1. amorphous InGaZnO4 cooled from the melt at 270 K/ps, O atom (of a hydroxyl; neighbours Ga at 2.00 Å (which has 4 O), Zn at 2.04 Å (4 O), Zn at 2.10 Å (4 O); H at 0.983 Å; 0.98 Å from the defect) at interstitial H (charge +1; as a hydroxyl; nearest metals Ga at 2.4 Å, Zn at 2.4 Å, Zn at 2.6 Å, Zn at 2.9 Å and Zn at 3.2 Å), broadening of 1 eV, energy axis shifted so the ZnO peak matches experiment: LAK with a full core hole on r²SCAN geometries (remark: not checked against measurements; a learned potential made the glass) peak cross-section of the O K-edge absorption (the only peak) 1.64 Mb